Formula & System & Functional & Remark & Net Ni growth per cycle (400 °C) [atoms/nm²] & Net Si growth per cycle (400 °C) [atoms/nm²] \\
\hline
NiSi thermal ALD on Ni/Si-terminated NiSi(111) using CpNi(NO) followed by Si$_3$H$_8$ & doses: 10 Pa for 2 s then 100 Pa for 10 s, with 5 s purges & a mean-field microkinetic model on r²SCAN+rVV10//rev-vdW-DF2 (worse than guessing on published processes) & this model missed its lab check; the model has no sink for the precursor's carbon, so any that stays limits growth; saturation is unsure, as dense layers rebuild the surface; no growth of NiSi, with solid C favoured; that may be false, as this functional puts deposition too far uphill; not yet steady & 0.00 & 0.00 \\
thermally activated (plasma-free) ALD of NiSi$_2$ on NiSi$_2$(111) with Si termination, half-cycles in the order Ni(PF$_3$)$_4$, SiH$_2$I$_2$ & doses: 10 Pa for 2 s then 100 Pa for 10 s, with 5 s purges & a mean-field microkinetic model on rev-vdW-DF2 (worse than guessing on published processes) & this model missed its lab check; no growth of NiSi2; that may be false, as this functional puts deposition too far uphill & 0.00 & 0.00 \\